Calculated properties

DFT-r2SCAN gives LuTa₇O₁₉ (P6̄c2, #188) a Fröhlich α (electrons) of 5.04 and a polaronic binding energy of a conduction electron of 429 meV.
r2SCAN+rVV10 predicts that Ba₃Au₂ (R3̄m, #166) has an Au-site V_zz of 1.36 ×10²¹ V/m², an electric field gradient asymmetry η at the gold nucleus of 0.00, an absolute value of the nuclear quadrupole coupling constant of gold of 17.9 MHz and a max. NQR freq. (Au) of 8.97 MHz.
HSE06 + SOC gives holes in BaBiO2I (Cmcm) a 600 K Seebeck coefficient when doped to 1e+18 carriers per cubic centimeter of 746 uV/K, a 600 K Seebeck coefficient when doped to 1e+19 carriers per cubic centimeter of 548 uV/K, a 600 K Seebeck coefficient when doped to 1e+20 carriers per cubic centimeter of 351 uV/K and a 600 K Seebeck coefficient when doped to 1e+21 carriers per cubic centimeter of 171 uV/K.
r2SCAN shifted to the HSE06 gap + SOC predicts that BaBiSe₃ (C2/m, #12) has an α_direct at λ = 589 nm of 26 per μm.
r2SCAN with HSE06 band edges predicts that the W_{Mo} defect in MoO₃ (Pna2₁, #33) (at the defect's most favorable μ limit) has an energy of defect formation with the Fermi level at the gap centre of 0.07 eV.
r2SCAN + SOC gives rhombohedral CrBr₃ an orbital moment per Cr atom (M ∥ c) of 0.016 μB.
DFT-r2SCAN predicts that Yb₃Si₅ deposited on 6H-SiC(0001) has a specific interfacial energy of 1.71 J/m2.
r2SCAN with HSE06 band edges gives the Ba_{Na} defect in NaBa₄Sb₃O₁₂ (Im3̄m, #229) (at the defect's most favorable μ limit) (remark: further charges may be stable) a formation energy E_f of the defect with charge +1 for a Fermi level at the top of the valence band of -1.77 eV and a formation energy E_f of the defect with charge 0 for a Fermi level at the top of the valence band of 1.80 eV.
r2SCAN with HSE06 band edges predicts that the Sb_{Bi} defect in BaBiSbO₆ (P3̄1c, #163) (assuming phase equilibrium with the bulk decomposition products) has a formation energy E_f of the defect with charge +1 for a Fermi level at the top of the valence band of -0.87 eV and a formation energy E_f of the defect with charge 0 for a Fermi level at the top of the valence band of 0.03 eV.
DFT-r2SCAN predicts that monoclinic SrAl₂O₄ (remark: signs depend on the cell's orientation) has a lattice-mediated part of the Pockels coefficient r43 of 0.03 pm/V.
DFT-r2SCAN gives Y₅AuGa₂ (I4/mcm, #140) an Au-site V_zz of -6.35 ×10²¹ V/m², an electric field gradient asymmetry η at the gold nucleus of 0.00, an absolute value of the nuclear quadrupole coupling constant of gold of 84.0 MHz and a max. NQR freq. (Au) of 42.0 MHz.
DFT-r2SCAN gives Ca₂AuGe (P4/mmm, #123) an Au-site V_zz of -4.23 ×10²¹ V/m² and an electric field gradient asymmetry η at the gold nucleus of 0.00.